Q: What does r²SCAN give for Pd2Ag2Ga7 (C2/m)?
A: The density of states at the Fermi level is 0.27 per eV per atom.

Task: estimate the r²SCAN result for monoclinic Pt3In2Sn2 (C2/m).
Answer: shear modulus μ 35.9 GPa, elastic modulus (E) 97.7 GPa, Poisson ratio 0.36, calculated density 12 g/cc, B 113 GPa and A^U 0.91

Task: estimate the r²SCAN result for rhombohedral Sc2GeTe (R-3m).
Answer: scandium 3d density of states at the Fermi energy per eV per scandium atom 0.17, germanium 4s density of states at the Fermi energy per eV per germanium atom 0.00, germanium 4p density of states at the Fermi energy per eV per germanium atom 0.095, tellurium 5s density of states at the Fermi energy per eV per tellurium atom 0.00 and tellurium 5p density of states at the Fermi energy per eV per tellurium atom 0.064

Task: estimate the r²SCAN result for orthorhombic Sc2NiCuGa4 (Amm2).
Answer: σ_abs/V for a small spherical nanoparticle in water at λ = 400–700 nm 13 μm²/μm³ and σ_abs/V for a small spherical nanoparticle in water at λ = 700–1350 nm 4.1 μm²/μm³

Q: What does r²SCAN+rVV10 give for orthorhombic Hg2GeSe (Pmn2_1)?
A: The unscreened Drude plasma energy is 3.98 eV, the minimum unscreened ħω_p over polarizations is 3.05 eV, the energy of the lowest plasmon mode is 13.14 eV, the percentage of solar radiation absorbed by an opaque slab is 46 %, the visible light transmission (VLT) through a 10 nm film is 21 % and the hyperbolic bandwidth is 0.00 eV.

Q: What does r²SCAN give for Cu7Zn5 (Cm)?
A: The density of states at the Fermi level is 0.27 per eV per atom.

Q: What does r²SCAN+rVV10 give for triclinic Sm(IO3)3·2H2O (P-1) (remark: 4f levels left out)?
A: The computed smallest valence-to-conduction band separation at the same k-point is 4.13 eV, the computed energy gap including spin-orbit interaction is 4.09 eV and the computed minimum direct band gap with spin-orbit coupling is 4.09 eV.

Task: estimate the r²SCAN+U result for tetragonal Cs2CrIF6 (I4/mmm).
Answer: magnitude of the Cr spin magnetic moment with spin-orbit coupling 2.37 μB and total spin magnetization with SOC 3.00 μB per formula unit

Q: What does r²SCAN+rVV10 give for monoclinic K3TbY2S6 (C2/m)?
A: The electron DOS mass mde is 1.4 m₀, the conduction-band effective DOS at room temperature is 4.2e+19 cm^-3, the energy separation between the two lowest conduction bands is 0.47 eV, the hole effective mass mh* is 0.90 m₀, the effective hole mass for density of states calculations is 1.7 m₀ and the NV (300 K) is 5.5e+19 cm^-3.

Q: What does r²SCAN give for monoclinic Ca2MnN2 (C2/m)?
A: The second-order elastic constant C46 is -7.0 GPa.

Task: estimate the r²SCAN result for orthorhombic ErNiGa2 (Cmcm).
Answer: second-order elastic constant C44 65.5 GPa, second-order elastic constant C55 105 GPa and second-order elastic constant C66 48.9 GPa

Task: estimate the r²SCAN result for monoclinic MoAs2S (C2/m).
Answer: average Bader charge of Mo 1.01 e, average Bader charge of As -0.15 e and average Bader charge of S -0.71 e

Q: What does r²SCAN give for orthorhombic YZr2 (Cmcm)?
A: The formation energy from the elements is 0.1 eV/atom.

Q: What does r²SCAN give for VCo6Ga (P4/mmm)?
A: The density of states at the Fermi level is 0.82 per eV per atom.

Task: estimate the r²SCAN+rVV10 shifted to the HSE06 gap result for monoclinic Cs2GeTeS2 (C2/m).
Answer: b-axis refractive index at 589 nm 2.02, n (λ = 589 nm, E at 45° to a) 2.17 and refractive index n for 589 nm light polarised at 10° to the c axis 2.38

Q: What does r²SCAN+U give for Ce3PuO7 (Cmcm)?
A: The occupation n_5f per Pu atom is 4.8, the band center ε_5f − EF of occupied Pu states is -2.32 eV, the occupation n_2p per O atom is 4.7 and the band center ε_2p − EF of occupied O states is -3.87 eV.

Task: estimate the r²SCAN+rVV10 result for Rb3AgMg2Cl9 (P-3m1).
Answer: volume magnetization μ0M 0.031 T and spin polarization P at the Fermi energy -100 %

Q: What does r²SCAN give for cubic Pu3Al (Pm-3m)?
A: The K0 is 60 GPa.

Q: What does r²SCAN give for tetragonal SrCoIrAs2 (I-4m2)?
A: The second-order elastic constant C11 is 155 GPa, the second-order elastic constant C12 is 35.8 GPa, the second-order elastic constant C13 is 58.6 GPa, the second-order elastic constant C33 is 91.4 GPa, the second-order elastic constant C44 is 27.2 GPa and the second-order elastic constant C66 is 32.8 GPa.

Q: What does r²SCAN give for Pt2CuSi4 (Cc)?
A: The computed energy gap including spin-orbit interaction is 0.00 eV.

Q: What does r²SCAN give for orthorhombic Au4SiBi (Cmcm)?
A: The principal EFG component Vzz at the Si site is 2.49 ×10²¹ V/m², the (Vxx − Vyy)/Vzz at the Si site is 0.55, the principal EFG component Vzz at the Bi site is 10.2 ×10²¹ V/m², the (Vxx − Vyy)/Vzz at the Bi site is 0.99, the magnitude of the Bi quadrupole coupling constant is 104 MHz and the max. NQR freq. (Bi) is 15.9 MHz.

Task: estimate the r²SCAN result for orthorhombic SrPdIn4 (Cmcm).
Answer: distance between the nearest palladium and indium atoms 2.67 angstrom, closest In–In contact distance 2.99 angstrom and distance between the nearest strontium and indium atoms 3.32 angstrom

Q: What does r²SCAN+rVV10 shifted to the HSE06 gap give for Rb4Zr6BCl18 (C2/m)?
A: The refractive index in the long-wavelength limit is 2.17, the high-frequency relative permittivity is 4.72, the n at 589 nm is 2.29, the birefringence in the long-wavelength limit is 0.028, the birefringence at 589 nm is 0.152 and the threshold energy for direct absorption of 1 per micrometer is 1.81 eV.

Task: estimate the r²SCAN+rVV10 result for orthorhombic Sr4InN (Cmcm).
Answer: formation energy from the elements -0.6 eV/atom